Compound  Space group  Theory  Bulk modulus B [GPa]
Si4SnGe3  Pm-3m  DFT-PBEsol  86
Pb₆S₅Se  C2/m  PET-OMat-S (machine-learned potential)  49